Simulation summary

With DFT-r2SCAN, we obtain for TaPt6Ga (P4/mmm) an elastic constant C33 of 346.9 GPa, an elastic constant C44 of 105.3 GPa, a Poisson's ratio (Hill average) of 0.335, a longitudinal speed of sound in a polycrystal of 4.450 km/s, a transverse speed of sound in a polycrystal of 2.217 km/s and an elastic Debye temperature of 297.9 K.